formula; space group; system; functional; remark; result
V_N + 2F defect close to the HfO2/GaN(0001) interface; -; interface 1 (HfO2 on Ga-polar GaN(0001)), 1.5 Å into the GaN; DFT-HSE06; "one site in one model; the defect moves or rebonds away from this site; includes a wider rearrangement of the stack; not checked against measurements"; "binding energy (positive if bound) relative to 2 separate atoms of interstitial F 5.1 Å into the GaN (Fermi level at the VBM of GaN) 7.44 eV; binding energy (positive if bound) relative to 2 separate atoms of interstitial F 5.1 Å into the GaN (Fermi level at mid-gap of GaN) 7.44 eV; binding energy (positive if bound) relative to 2 separate atoms of interstitial F 5.1 Å into the GaN (Fermi level at the CBM of GaN) 4.37 eV"
Si0.5Ge0.5(100)-(2×1):H with one H per dimer atom; -; "Al atom (in C4H10AlO; bonded to O and C, and to Si of the surface) of the adsorbed product of the step Si-H* + AlMe2(OiPr) → Si-AlMe(OiPr)* + CH4, coverage = 0.82/nm2"; PBEsol ΔSCF on r2SCAN+rVV10 geometries; "not checked against measurements; one random arrangement of the alloy; the product may have lower forms"; Al 2p3/2 XPS chemical shift with respect to Al bound to O and 2 C in gas-phase dimethylaluminium isopropoxide -1.35 eV
a Si dangling bond (backed by two N and one O) with Al in place of the Si near the interface of Si4O5N2 on Si(001); -; 1.9 Å into the amorphous Si4O5N2 from interface 1; DFT-r2SCAN; "one site in one model; not checked against measurements"; passivation reaction energy (negative if exothermic) exchanging atoms with fcc Al and Si (Fermi level at mid-gap of Si) -1.70 eV
a single W adatom on Cu(110) under 3% of biaxial tension; -; -; transition-state theory on RPBE with r2SCAN+rVV10's prefactor; "not checked against measurements; the adatom is metastable, as it's lower once it enters or rearranges the surface; functionals disagree on its spin"; "hopping rate per path in the second easiest direction at 25 °C 9.5e-15 s⁻¹; hopping rate per path in the second easiest direction at 100 °C 1.9e-09 s⁻¹; hopping rate per path in the second easiest direction at 250 °C 0.0020 s⁻¹; hopping rate per path in the second easiest direction at 400 °C 4.4 s⁻¹"
amorphous In-Ga-Zn oxide (In:Ga:Zn = 1:4:1); -; "In atom (bonded to 5 O; 3.10 Å from the defect) at interstitial H (charge -1; as a hydroxyl; nearest metals Ga at 2.4 Å, Ga at 2.5 Å, Ga at 2.6 Å, Ga at 3.0 Å and In at 3.1 Å)"; HSE06 on r2SCAN geometries; "such values missed their lab check, which had only other elements; a learned potential made the glass; metals trap two of the electrons, and in HSE06 such forms are almost never as stable as charge +1; the sign means little, as η is near 1"; quadrupole coupling constant C_Q of ¹¹⁵In -142 MHz
zinc-blende ZnS; F-43m; antimony replacing zinc (Sb_Zn); r2SCAN with HSE06 band edges; such peaks were too low in GaN; peak photon energy emitted if hole capture by the 0 charge state is radiative 1.60 eV
cubic SrTiO3 (Pm-3m) with W on 6.25% of the Ti sites (1.0×10²¹ cm⁻³); -; periodic array of neutral dopants, at the undoped r2SCAN lattice, no spin-orbit coupling; DFT-r2SCAN; the same calculation in HSE06 missed its lab check; "calculated bandgap shift of the undoped host with the same number of added electrons and a uniform compensating background 0.177 eV; electron effective mass from the plasma frequency (undoped host in jellium, same n) 0.790 m_0; unscreened plasma frequency of the undoped host with the same number of electrons in a jellium background 1.91 eV"
Ru(C6H6)(chd) adsorbed on Al-terminated RuAl(100) precovered with 1.9 CH3CH(CH2)CH3 per nm²; -; 1.61 nm² cell, chd: 1,3-cyclohexadiene; rev-vdW-DF2; -; "nearest surface Al distance from adsorbate C 2.12 Å; largest Ru-C bond length inside the adsorbate 2.30 Å; r_max(C–C), adsorbate-internal bonds 1.57 Å"
one Ca atom on free-standing monolayer 1H-WSe2 with O in place of one Se of the upper face; -; where it lands from above; r2SCAN+rVV10; the spin state depends on the k-mesh; "Ca magnetic moment (Hirshfeld) 0.48 μ_B; total spin moment of the cell 2 μ_B"
bare Co(0001); -; "C atom (in C11H10Co2O5; bonded to O and Co, and to 3 Co of the surface; one of 3 alike) of the adsorbed product of the step CCTBA → CO* + C11H10Co2O5* (CCTBA dissociates at its Co-C bond), coverage 1.19 per nm²"; PBEsol ΔSCF on r2SCAN+rVV10 geometries; "its lab check passed, but had no case like this; the product may have lower forms"; C 1s binding energy (referenced to the Fermi level, calibrated to one measured line) 285.64 eV
amorphous In-Ga-Zn-O (In:Ga:Zn = 10:1:1); -; "In atom (neighbours O at 2.10, 2.18, 2.21, 2.25 and 2.43 Å; H at 1.83 Å; nearest metal Zn at 3.14 Å; 1.83 Å from the defect) at an O vacancy holding two H (charge 0; as two H on metals; the missing O was bonded to 2 Ga and 1 Zn; nearest metals Ga at 1.6 Å, Ga at 2.1 Å, Zn at 2.1 Å, Ga at 3.2 Å and In at 3.5 Å)"; r2SCAN ΔSCF; "not checked against measurements; a learned potential made the glass; includes a lasting rearrangement of the glass"; In 3d BE shift vs. mean In BE of the defect-free film -0.24 eV
dissociation of adsorbed CH2CCHC(CH2)OH into adsorbed CH2CCHC(CH2)O and H on Ni/Si-terminated NiSi(010) (b < a < c setting); -; -; rev-vdW-DF2; not checked against measurements; ΔrE for separately adsorbed species -0.78 eV
hexagonal La2O3; P-3m1; nickel replacing lanthanum (Ni_La), N↑ − N↓ equivalent to 4 μB at q = +1 and 3 μB at q = 0; DFT-HSE06; "the same atoms are lower as another defect; such values missed their lab check"; "ħω_eff, charge state q = +1, along the +1/0 configuration coordinate 21 meV; structural relaxation energy of the q = 0 state from the atomic positions of the q = +1 state 1.16 eV; dimensionless Huang–Rhys coupling constant S for the defect relaxing in charge state 0 from its charge +1 geometry 40; ħω_eff, charge state q = 0, along the +1/0 configuration coordinate 24 meV; 0 K emission peak width (FWHM) for capture of a CBM electron by the +1 charge state 0.47 eV"
SiH3CH3(a) → CH3(a) + SiH3(a) on the tungsten (110) surface; -; -; harmonic transition-state theory on r2SCAN+rVV10//rev-vdW-DF2; "the same calculation in rev-vdW-DF2 missed its lab check on barriers; it probably has a faster way to split"; "log₁₀ of the forward rate constant kf (s⁻¹) at 200 °C 0.7; log₁₀ of the forward rate constant kf (s⁻¹) at 300 °C 2.8; log₁₀ of the forward rate constant kf (s⁻¹) at 400 °C 4.3; log10 of the reverse rate constant in s⁻¹ at 300 °C, per site at unit coverages 2.7; log₁₀ of the surface reaction probability per collision from the gas phase at 300 °C 0.0"
aqueous reaction TiF3-OSi(OH)3 + F⁻ (Ti–O cleavage, Ti silicate cluster model); -; +3 explicit H₂O, c(etchant) = 1 mol/L, metal first coordinates the entering group, alternative to the most favorable path found; LC-ωPBE-D3(BJ)/SMD//B3LYP-D4; "this method missed its lab check; the vibrations don't confirm a saddle; the metal has fewer neighbors than in many solids, so may react far more easily than its film; the metal may hold too few waters; ωB97M-V's barriers on metals are below measured ones; forms with a further bridge, which can be much lower, were left out"; largest free energy barrier at 25 °C measured from the reactants or any preceding minimum 46.7 kJ mol⁻¹
splitting of surface-bound SiH3CH3 into adsorbed SiH2CH3 and one hydrogen adatom on the silicon-terminated (112) face of tetragonal WSi2 precovered with 8.0 chlorine atoms per square nanometer; -; 1.24 nm² of surface per periodic cell; r2SCAN+rVV10//rev-vdW-DF2; "the same calculation in rev-vdW-DF2 missed its lab check on clean surfaces' barriers; the surface itself rearranges; the layer rearranges into a higher form than its reference, and a lower one may exist; the layer rearranges into a lower form than its reference; the layer has a lower arrangement that the search missed; counts from the reactant's rearranged layer; the top may be too high, as its layer is in a higher form than the reactant's; may include a further rebuilding of the surface"; reverse activation barrier from the separately adsorbed products 1.77 eV